DFT results

LAK on r2SCAN geometries gives an O atom (neighbours Ga at 1.91 Å (which has 4 O), Zn at 1.97 Å (4 O), Zn at 2.04 Å (4 O), In at 2.32 Å (4 O); 3.29 Å from the defect) at an O vacancy holding one H (charge 0; as H on metal; the missing O was bonded to 1 In, 1 Ga and 1 Zn; nearest metals Zn at 2.1 Å, Ga at 2.2 Å, In at 2.3 Å, Zn at 2.8 Å and In at 3.0 Å) in low-density amorphous InGaZnO₄ (5.24 g/cm³) (remark: a learned potential made the glass; this form is never the stable one in HSE06) a net s spin on the atom (in its PAW sphere) of 0.012 electrons and a net p spin on the atom (in its PAW sphere) of 0.065 electrons.